Computed values

Formula & Space group & Case & Method & Remark & Result \\
\hline
wurtzite gallium mononitride & - & H in an interstitial position neighboring a substitutional Sn impurity at the Ga site (Hᵢ–Sn_{Ga}), charge 0, Cs symmetry, local vibrational mode: the highest of 3, mainly a stretch of Sn-H & PBEsol at r2SCAN's lattice & - & ω_harm (72-site cell, 1 k-point) 1642 cm-1 \\
amorphous In-Ga-Zn oxide (In:Ga:Zn = 2:2:1) & - & In atom (bonded to 5 O at 2.08 to 2.33 Å), defect-free, quenched sample 4 & r2SCAN with semicore states & such values missed their lab check, which had only other elements; a learned potential made the glass; the sign means little, as η is near 1 & ¹¹⁵In C_Q -207 MHz \\
β-ZrF₄ (100) surface & - & reaction Zr* + 4 F* + 4 Si(CH3)3(OCH3)(g) → Zr vacancy + Zr(OCH3)4(g) + 4 SiF(CH3)3(g) at a top Zr atom (originally bonded to 6 F), 1.54 nm² cell & HSE06-D3(BJ)//r2SCAN+rVV10 & r2SCAN+rVV10 missed its lab check on which materials etch & ΔE_rxn per atom removed (overall reaction) 2.80 eV \\
amorphous InGaZnO₄ generated with a cooling rate of 3 K/ps & - & O atom (bonded to 3 In and 1 Ga at 1.89 to 2.28 Å), defect-free, quenched sample 2 & r2SCAN with semicore states & such values missed their lab check; a learned potential made the glass & ¹⁷O quadrupole coupling C_Q (eQV_zz/h) -2.47 MHz \\
reaction of MoO₂F₂ with SiH₄ to form MoO₂(SiH₃)F and HF in the gas phase & - & - & r2SCAN-D4//ωB97X-D3(BJ) & not checked against measurements & activation enthalpy at 298 K relative to the separated reactants on the singlet surface 152.6 kJ/mol \\
amorphous In-Ga-Zn oxide (In:Ga:Zn = 1:1:2) & - & Zn atom (bonded to 5 O; 3.41 Å from the defect) at an O vacancy (charge 0; the missing O was bonded to 2 In and 2 Zn; nearest metals Zn at 1.7 Å, In at 2.2 Å, In at 2.6 Å, Zn at 3.0 Å and Ga at 3.1 Å) & r2SCAN meta-GGA & such values missed their lab check; a learned potential made the glass & C_Q(⁶⁷Zn) 29.5 MHz; asymmetry parameter of the nuclear quadrupole interaction 0.78 \\
Ni substituting for Si at the (111) twin boundary in MnP-type NiSi & - & 0.88 solute atoms per nm² & r2SCAN + Landauer transport & this method missed its lab check on pure metals' clean boundaries; may not be converged & segregation-induced change in GB specific resistance 0 fΩ m²; area-normalized resistance 1.55 fΩ m²; average reflection probability R 48.7 %; area-normalised Landauer conductance, G/A 0.3139 ×10¹⁵ S/m² \\
isolated neutral F–Pb atom pair & - & lowest electronic state found, classical scattering by the repulsive part of the potential, by centre-of-mass energy & scalar-relativistic LDA & not checked against measurements & transport cross section at 100 eV 3.46 Å²; transport cross section at 300 eV 2.12 Å²; transport cross section at 1000 eV 1.09 Å²; transport cross section at 3000 eV 0.533 Å² \\
aqueous Hf–N bond cleavage by H₂O₂ (O–O bond intact) in the Hf(OH)₃-NH₂ cluster model of an oxidized hafnium nitride surface & - & 3 further explicit waters, etchant at 1 mol/L, a path on which the metal first binds the new group & ωB97M-V/SMD//B3LYP-D4 & this method missed its lab check; includes the metal's uptake of water; the metal may hold too few waters & G(reactant complex) − G(separated reactants) at 25 °C -133.8 kJ/mol; ΔG_TS1 relative to the sum of the isolated reactants (Hf–O bond making, T = 25 °C) -95.4 kJ/mol; ΔG for forming the first intermediate, with the bond unbroken and a new non-water ligand on the metal, from the separate reactants at 25 °C -118.2 kJ/mol; Gibbs free energy of TS2 (2 H transfers) relative to the separated reactants at 25 °C -93.4 kJ/mol; relative free energy of the bond-intact second intermediate bearing a new non-aqua ligand on the metal (25 °C, sum of isolated reactants set to zero) -136.0 kJ/mol; Gibbs free energy of the third transition state (Hf–O bond formation with 2 H transfers) relative to the separated reactants at 25 °C -115.9 kJ/mol \\
4H-SiC & P63mc & interstitial Ta, in its lowest form at each charge & DD-r2SCAN & not checked against measurements & charge-state transition level (+/2+) referenced to the VBM 1.75 eV; pressure coefficient of ε(+2/+1) − EV 2 meV/GPa; pressure dependence of the (+2/+1) level depth below EC, d(EC − ET)/dP 1 meV/GPa \\
Si2N2O & Cmc21 & vacancy of N, net spin 0 μB at charge +3 and 1 μB at charge +2 & HISS & the same atoms are lower as another defect; one charge is never the lowest (negative U); such values missed their lab check & Franck–Condon relaxation energy in charge state +3 after a vertical transition from charge state +2 2.29 eV; Franck–Condon relaxation energy in charge state +2 after a vertical transition from charge state +3 2.87 eV \\
TS2 for Ge–Si bond cleavage in Ge(SiH₃)(OH)₂-SiH₃ (SiGe cluster model) by aqueous HF₂⁻ & - & no further explicit waters, etchant at 1 mol/L, associative path; at this point: Ge-Si breaks & ωB97M-V/SMD//B3LYP-D4 & - & bond order (Wiberg) of the Ge–Si linkage to the departing fragment 0.06; IAO net charge q(Ge) of the central atom 1.37 e; IAO-derived partial atomic charge on the Si being displaced -0.28 e \\
Nb₄N₅ & I4/m, no. 87 & r2SCAN structure & PBEsol + Boltzmann transport with a constant relaxation time & the same calculation in r2SCAN missed its lab check on Hall coefficients for a constant mean free path; so anisotropic that a polycrystal's value can lie far from the mean & ordinary Hall coefficient for B ∥ a and ωcτ ≪ 1 at 295 K (RH < 0 for electrons) -1.51 ×10⁻¹⁰ m³/C; weak-field ordinary Hall constant at 295 K for a c-axis field (positive if hole-like) -5.65 ×10⁻¹⁰ m³/C; orientation-averaged normal Hall coefficient at 295 K (low field, negative for n-type conduction) -2.89 ×10⁻¹⁰ m³/C \\
gaseous MoClBr3 & - & name: tribromochloromolybdenum & ωB97X-D3(BJ) & - & net Hirshfeld charge on the Mo atom 0.52 e; net Hirshfeld charge on the Cl atom -0.15 e; charge on each bromine atom by Hirshfeld partitioning -0.12 e; Mo Hirshfeld spin population 1.54; Cl Hirshfeld spin population 0.11; Hirshfeld atomic spin population of each Br 0.12 \\
scandium trialuminide (Al₃Sc) & - & (223) slab, L12 structure, unreconstructed, vicinal to (111), lowest-energy edge termination in PBEsol at midway chemical potentials, whose least coordinated atom is Sc with 7 neighbours, with 0.33 more Sc atoms per period than the crystal and its terraces would have & LDA on rescaled PBEsol geometries & not checked against measurements & work function Φ 4.22 eV \\
gas-phase dissociative ionization e⁻ + Ti(C5Me5)(OMe) → Ti(C5Me5)⁺ + OCH3 + 2 e⁻ & - & - & PBE0-D3(BJ)//ωB97X-D3(BJ) & not checked against measurements & thermodynamic threshold energy at 0 K 9.93 eV \\
NH₂ precursor or reactant on a fluorinated α-Al₂O₃(0001) surface with 15.3 bridging fluorine atoms per nm² & - & coverage 0.73 per nm², intact & rev-vdW-DF2//r2SCAN+rVV10 & not checked against measurements & Ead (negative values indicate attraction to the surface) -0.12 eV \\
near-interface oxygen vacancy in a-HfO₂/a-InGaZn₄O₇ & - & 2.7 Å into the amorphous InGaZn4O7 from interface 1, total charge 0, reaction: the O vacancy + H2 → 2 H on its cations & RPBE & one path at one site in one model; may include a change elsewhere in the stack; not checked against measurements & energy of the transition state with respect to the neutral site plus free H₂ 2.35 eV; energy of the reaction-path end point relative to the neutral site and H₂ at infinite separation 1.51 eV \\
gas-phase ion-pair formation e⁻ + Hf(NMe2)(OH)2 → Hf(NMe2)(OH)⁺ + OH⁻ + e⁻ & - & - & PBE0-D3(BJ)//ωB97X-D3(BJ) & not checked against measurements & thermodynamic threshold energy at 0 K 9.81 eV \\
gas-phase reaction Sn(OtBu)4 → Sn(OtBu)3 + OtBu & - & - & PBE0-D3(BJ) & not checked against measurements & bond-breaking enthalpy at 298 K 308.0 kJ/mol; reaction entropy ΔSr (298 K, 1 bar) 210 J/(mol K) \\
gaseous YCp3(NMe3) & - & - & PBE0-D3(BJ) & - & electric dipole moment 3.97 D; HOMO eigenvalue -5.34 eV; theoretical HOMO–LUMO gap 4.92 eV; zero-point vibrational energy 986.8 kJ/mol; S°_298 597 J/(mol K); ω of the strongest IR band (harmonic) 795 cm-1 \\
surface-bound CO on (001)-oriented, Mo/N-terminated beta-phase Mo₂N & - & - & detailed balance with unit sticking on optB88-vdW//rev-vdW-DF2 & the same calculation in rev-vdW-DF2 missed its lab check on binding energies & common logarithm of the desorption rate coefficient k_des in s⁻¹ at 200 °C -3.8; common logarithm of the desorption rate coefficient k_des in s⁻¹ at 300 °C -0.3; common logarithm of the desorption rate coefficient k_des in s⁻¹ at 400 °C 2.1 \\
a Si dangling bond (backed by three Si) near the interface of SiO2 on Si0.75Ge0.25(001) strained to Si & - & 0.8 Å into the Si0.75Ge0.25 from interface 2, total charge 0, reaction: Si• + HF → Si-F + H & r2SCAN + transition-state theory with a kT/h prefactor & one path at one site in one model; the released atom ends up bonded, not free; the products have a lower arrangement; not checked against measurements & log10(k_rev/s⁻¹) with zero-point energy correction at 125 °C -4.1; log10(k_rev/s⁻¹) with zero-point energy correction at 400 °C 3.1 \\
the aqueous cleavage of the Si-O bond of Si(OSi(OH)3)2F-OSi(OH)3 (a cluster model of SiO2) by water & - & 3 further explicit waters, in pure water, associative path & LC-ωPBE-D3(BJ)/SMD//B3LYP-D4 & this method missed its lab check; in ωB97M-V/SMD it lies below a neighboring minimum, so is no barrier from that side & ΔG_TS1 relative to the sum of the isolated reactants (Si–O bond making, T = 25 °C) 45.2 kJ/mol \\
titanium(III) nitride (TiN) & Fm-3m, no. 225 & substitutional Ru impurity at the N site (RuN) & PBEsol on r2SCAN geometries & not checked against measurements & dissolution energy of Ru with bulk Ru and N₂ as reference states 8.38 eV \\
Mo(111) with adsorbed CO & - & - & rev-vdW-DF2 & - & d_min(C–Mo), adsorbate C to surface Mo 2.12 Å; d_min(O–Mo), adsorbate O to surface Mo 2.09 Å; r(C–O) within the adsorbate 1.29 Å \\
amorphous In-Zn oxide (In:Zn = 2:1) & - & In atom (bonded to 5 O; 2.07 Å from the defect) at an O vacancy (charge +2; the missing O was bonded to 3 In and 1 Zn; nearest metals In at 2.1 Å, In at 2.2 Å, Zn at 2.3 Å, In at 2.7 Å and Zn at 3.2 Å) & r2SCAN meta-GGA & not checked against measurements; a learned potential made the glass; includes a lasting rearrangement of the glass; without the cell's charged background, about 0.2 eV higher per unit of positive charge; with the core hole its sign may differ & initial-state In 1s core-level shift (CLS) from the mean In binding energy in the defect-free film 0.31 eV; initial-state indium 1s core-electron binding energy minus that of the same atom without the defect 0.37 eV \\
beta-trisilicon tetranitride & P6₃/m, no. 176 & substitutional Sb impurity at the N site (SbN), in its lowest form at each charge & DD-r2SCAN & not checked against measurements & relaxation volume ΔV_rel of the 0 charge state 15.6 Å^3; slope of the defect formation energy versus biaxial strain in the (001) plane (tensile positive) for charge state 0 -399 meV/%; strain derivative of the defect formation energy for uniaxial stress along [100] (tensile strain positive), charge state 0, minimum over defect orientations -307 meV/%; strain sensitivity of the defect formation energy under [100] uniaxial tensile stress, signed maximum over orientations (q = 0) 113 meV/% \\
CH₃OH/ε-TaN(10-11) (N-terminated surface) & - & - & detailed balance with unit sticking on RPBE//rev-vdW-DF2 & the same calculation in rev-vdW-DF2 missed its lab check on binding energies & common logarithm of the desorption rate coefficient k_des in s⁻¹ at 200 °C 8.0; common logarithm of the desorption rate coefficient k_des in s⁻¹ at 300 °C 9.3; common logarithm of the desorption rate coefficient k_des in s⁻¹ at 400 °C 10.3 \\
cubic gallium monoarsenide & - & Ru in an interstitial position (Ruᵢ), in the growth that favours it most, with chemical potentials relative to the elements of -0.43 eV for Ru & r2SCAN with HSE06 band edges & a lower state may be missing; not checked against measurements & E_form at the VBM (q = +2) 2.53 eV; E_form at the VBM (q = +1) 2.77 eV; E_form at the VBM (q = 0) 3.34 eV; E_form at the VBM (q = -1) 5.12 eV; E_form at the VBM (q = -2) 6.64 eV; defect formation energy with EF halfway between the VBM and CBM 3.34 eV \\
amorphous mixed oxide of indium, gallium and zinc in the atomic proportions 2:1:1 & - & Zn atom (bonded to 4 O; 3.27 Å from the defect) at an O vacancy holding one H (charge +1; as H on metal; the missing O was bonded to 1 In and 2 Ga; nearest metals In at 1.9 Å, Ga at 2.4 Å, Ga at 2.7 Å, Zn at 3.2 Å and Zn at 3.3 Å) & LAK on r2SCAN geometries & such values missed their lab check; a learned potential made the glass & C_Q(⁶⁷Zn) -32.6 MHz \\
W(110) with adsorbed Al(CH₃)Cl₂ & - & - & detailed balance with unit sticking on RPBE//rev-vdW-DF2 & the same calculation in rev-vdW-DF2 missed its lab check on binding energies; some starts fell apart, so it may be short-lived & common logarithm of the desorption rate coefficient k_des in s⁻¹ at 200 °C 3.6; common logarithm of the desorption rate coefficient k_des in s⁻¹ at 300 °C 5.9; common logarithm of the desorption rate coefficient k_des in s⁻¹ at 400 °C 7.5 \\